DFT results

Within PBEsol, Ba1 Ca1 Cd1 Sb2 in Cmc2₁, No. 36 is found to have a Debye characteristic temperature from elastic data of 215.9 K.
Within SevenNet-0+D3(BJ) (machine-learned potential), Al4 As2 P1 Sb1 in I4̄, No. 82 is found to have a Debye characteristic temperature from elastic data of 330.9 K.
Within PBEsol, Al1 Cu2 Ga1 O4 in Pnnm, No. 58 is found to have a Debye characteristic temperature from elastic data of 540.3 K.
Zr6ScGa2P3 in C2/m was studied in PBEsol, where its Debye characteristic temperature from elastic data equals 296.0 K.
Within GAM, Rb4HgP2 in R-3m is found to have a Debye characteristic temperature from elastic data of 136.6 K.
Within PBEsol, CaLuSe2 in R-3m is found to have a Debye characteristic temperature from elastic data of 295.4 K.
B1 In1 N2 in P4̄m2, No. 115 was studied in PBEsol, where its Debye characteristic temperature from elastic data equals 650.7 K.
Within HSE06, In2GaAuO6 in P-1 is found to have a Debye characteristic temperature from elastic data of 422.9 K.
Li2 Rb1 Sb2 Sc1 in P3̄m1, No. 164 was studied in LDA, where its Debye characteristic temperature from elastic data equals 270.9 K.
Ge1 Li2 S1 Se2 in Cmc2₁, No. 36 was studied in PBEsol, where its Debye characteristic temperature from elastic data equals 218.0 K.
Ir1 Mn1 Te1 in F4̄3m, No. 216 was studied in PBEsol, where its Debye characteristic temperature from elastic data equals 208.5 K.
ScPtPd2 in P4/mmm was studied in HISS, where its Debye characteristic temperature from elastic data equals 327.4 K.